Computed values

orthorhombic MgCd$_{3}$O$_{4}$ (Cmmm) by SOGGA => atomic volume 12.1 Å³/atom
trigonal Mg$_{3}$TiZn$_{8}$ (P3m1), indium incorporated on the magnesium sublattice (next to 4 Mg and 12 Zn), 1 out of 9 by PET-MAD-S 1.6 (machine-learned potential) => ΔE$_{sub}$ 0.43 eV
(100)-oriented monoclinic Ga$_{2}$AlP$_{3}$ surface (C2), slab thickness = 11.6 Å by PBEsol => surface energy 0.96 J/m²
rhombohedral TaSe$_{2}$ (R$\bar{3}$m) by SevenNet-l3i5 (machine-learned potential) (remark: doubtful: it includes the strain energy of another functional's geometry) => formation energy -0.78 eV atom⁻¹
trigonal FeCo$_{23}$Ni$_{6}$Cu$_{6}$ (P31m) by HISS (remark: doubtful: the run may have ended in a false, metastable or unconverged electronic or spin state) => D(E) averaged from about 0.4 eV below to about 0.4 eV above E$_{F}$ 0.245 states/eV per atom, spin polarisation in the vicinity of the Fermi level -18.61 %, maximum site-projected spin moment 3.354 μ_B
tetragonal TiPtNiZn (I$\bar{4}$m2), neutral titanium antisite on the zinc site, 32-atom cell, chemical potentials of the pure elements by PET-MAD-S 1.6 (machine-learned potential) => defect formation energy 0.52 eV
RbK2IrH6 (Fm-3m), neutral Rb-on-K antisite, 30-atom cell, from the pure elements by LDA (remark: doubtful: it includes the strain energy of another functional's geometry) => defect formation energy -0.08 eV
(10$\bar{1}$0)-oriented trigonal Mg$_{4}$Pd$_{2}$Ag$_{3}$ surface (P$\bar{3}$m1), slab thickness = 7.8 Å by PBEsol => theoretical band-gap energy 0.00 eV
rhombohedral Ga$_{4}$Al$_{3}$P$_{3}$As$_{4}$ (R3m), neutral arsenic-site vacancy (site 3 of 4), 42-atom cell, chemical potentials of the pure elements by LDA (remark: doubtful: it includes the strain energy of another functional's geometry) => defect formation energy 3.84 eV
tetragonal TaWMo$_{14}$ (P4/mmm), neutral tantalum antisite on the molybdenum site (site 2 of 5), 32 atoms per supercell by r2SCAN => D(E) averaged from about 0.4 eV below to about 0.4 eV above E$_{F}$ 0.509 states/eV per atom
triclinic Na$_{2}$Ge$_{3}$P$_{3}$ (P$\bar{1}$), tin incorporated on the phosphorus sublattice (site 3 of 3), 1 out of 18 by HSE06 => theoretical maximum bandgap in the neighbourhood of the Fermi energy 1.291 eV, theoretical highest occupied to lowest unoccupied eigenvalue gap 0.000 eV
(11$\bar{2}$0)-oriented rhombohedral MgB surface (R$\bar{3}$m), slab thickness = 9.4 Å by HSE06 (remark: doubtful: it includes the strain energy of another functional's geometry) => surface energy 1.74 J/m²